First-principles data

The Ti-P pair (Ti on Ru's site and P on Ru's site) in Ru in P63/mmc (96-site supercell, 3.75 Å apart, on lattice sites 3.79 Å apart, sharing 4 host neighbours) was studied in r²SCAN (remark: this method missed its lab check on indium's pairs in Cu and Ag; the interaction reaches far, so further shells and periodic images may matter), where its binding energy (positive for attraction) equals -0.030 eV.